| crystal | symmetry | case | method | volume [Å³ per atom] |
|---|---|---|---|---|
| LaScNiO4 | I4mm | - | PBEsol | 12 |
| InGa2P3 | P3m1 | - | PET-MAD-S 1.6+D3(BJ) (machine-learned potential) | 22 |
| In2PSb | R3m | at 6 GPa | MACE-MPA-0 (machine-learned potential) | 28 |
| LaZnSb2 | P4/nmm | - | LDA | 25 |